We ran HSE06 on r²SCAN geometries on As_Si at the 90° Shockley partial in Si (Fd-3m, no. 227) (Burgers vector 1/6⟨112⟩, line along ⟨110⟩, glide plane (111), core structure: glide set, with the single-period reconstruction, one defect per 15.4 Å of line) (remark: not checked against measurements) and found that its most stable charge state at the dislocation core with the Fermi level at mid-gap is 1 e, its most stable charge state in the bulk with the Fermi level at mid-gap is 1 e, its core-site defect level (+1/0) above bulk Ev is 0.70 eV and its core-site defect level (0/-1) above bulk Ev is 0.85 eV.